Calculated properties

crystal; symmetry; system; functional; lattice thermal conductivity κ_L of an individual 100 nm crystallite along the a axis [W/m·K]; lattice thermal conductivity along the b axis within a single 100 nm grain [W/m·K]; c-axis lattice thermal conductivity of a single 100 nm grain [W/m·K]
CuScTe2; R3m; at 300 K; r²SCAN+rVV10; 3.3; 3.3; 2.0
orthorhombic Cu₂HgSnS₄; No. 31; temperature: 300 K; r²SCAN; 1.4; 0.93; 1.1
monoclinic TaOI₂; No. 12; temperature: 300 K; r²SCAN+rVV10; 0.98; 18; 7.6
hexagonal Ca₃(BO₃)As; No. 194; temperature: 300 K; r²SCAN; 2.6; 2.6; 2.2